First-principles data

Ga2Sr6N (space group P21/c) by r2SCAN meta-GGA => average Bader volume per Sr atom 25.3 Å^3, average Bader volume per Ga atom 61.2 Å^3, average Bader volume per N atom 21.6 Å^3
Ti2Ni3Sn2 (space group R3m) by r2SCAN meta-GGA => σ_abs/V for a small spherical nanoparticle in water at λ = 400–700 nm 9.5 μm²/μm³, σ_abs/V for a small spherical nanoparticle in water at λ = 700–1350 nm 4.4 μm²/μm³
Bi2Sr5Sb2 (space group Cmce) by r2SCAN+rVV10 => B/G 1.87, longitudinal acoustic velocity 3.24 km s⁻¹, shear wave velocity 1.81 km s⁻¹, average acoustic velocity 2.02 km s⁻¹, Debye temp. 182 K, κL,min 0.35 W/(m·K)
Mo2LaCaO8 (space group I-4) by r2SCAN+U => B/G 3.51, longitudinal acoustic velocity 5.16 km s⁻¹, shear wave velocity 2.35 km s⁻¹, average acoustic velocity 2.64 km s⁻¹, Debye temp. 330 K, κL,min 0.96 W/(m·K)
Ca4Al5 (space group P63/mmc) by r2SCAN meta-GGA => Al 3p electron count per atom (filled states) 2.8, Al 3p-band center vs. EF (occupied states) -2.54 eV
GdGa (space group Cmcm) by r2SCAN meta-GGA => average interband contribution to Im(ε) in the 800–2500 nm range 18
Al2AgPd (space group P4/mmm) by r2SCAN meta-GGA => avg. Bader charge (Pd) -1.76 e, avg. Bader charge (Ag) -1.34 e, avg. Bader charge (Al) 1.55 e
ScZn3P3 (space group P63/mmc) by r2SCAN shifted to the HSE06 gap => ordinary refractive index at 589 nm 4.23, refractive index n in the crystallographic c direction at λ = 589 nm 4.76
Cu6Ti2Sc (space group R-3m) by r2SCAN meta-GGA => Sc 3d PDOS at EF (states/eV/Sc atom) 1.26, Ti 3d PDOS at EF (states/eV/Ti atom) 1.10, Cu 3d PDOS at EF (states/eV/Cu atom) 0.11
C17H16N2S (space group P-1) by HSE06 hybrid DFT => calculated minimum direct band gap 2.16 eV, calculated E_gap with SO coupling 2.16 eV
CePt2B (space group P6222) by r2SCAN meta-GGA => lightness (L*) 73, a* value 2, CIELAB b* (+ yellow, − blue) 2, CIELAB chroma C* 3
Sc2CF2 (space group R-3m) by r2SCAN+rVV10 shifted to the HSE06 gap => ordinary refractive index at 589 nm 3.30, refractive index n in the crystallographic c direction at λ = 589 nm 2.40